Compound; Case; Method; Remark; Stable charge with the Fermi level at the VBM of amorphous HfO2 [e]; Stable charge with the Fermi level at the CBM of amorphous HfO2 [e]
interstitial H near the interface of amorphous HfO2 on amorphous SiO2; 2.5 Å into the amorphous SiO2 from interface 2, bonded to 1 O at charge +1, bonded to 1 Si at charge -1; HSE06; "one site in one model; shallow levels aren't counted; includes a wider rearrangement of the stack"; 1; -1